First-principles data

We ran r²SCAN on NiZn3 (Pm-3m) and found that its imaginary part of the interband dielectric function at 3 eV is 20 and its imaginary part of the interband dielectric function at 5 eV is 8.0.
We ran r²SCAN on ScAgSn2 (P4/mmm) and found that its imaginary part of the interband dielectric function at 3 eV is 14 and its imaginary part of the interband dielectric function at 5 eV is 8.0.
We ran r²SCAN on ScPdAu4 (C2/m, no. 12) and found that its imaginary part of the interband dielectric function at 0.5 eV is 57, its imaginary part of the interband dielectric function at 0.75 eV is 44, its imaginary part of the interband dielectric function at 1 eV is 39, its imaginary part of the interband dielectric function at 1.25 eV is 25, its imaginary part of the interband dielectric function at 1.5 eV is 23 and its imaginary part of the interband dielectric function at 2 eV is 16.
We ran r²SCAN on Ni3Au2Ga8 (Cmmm, no. 65) and found that its imaginary part of the interband dielectric function at 0.5 eV is 76, its imaginary part of the interband dielectric function at 0.75 eV is 55, its imaginary part of the interband dielectric function at 1 eV is 37, its imaginary part of the interband dielectric function at 1.25 eV is 27, its imaginary part of the interband dielectric function at 1.5 eV is 25 and its imaginary part of the interband dielectric function at 2 eV is 21.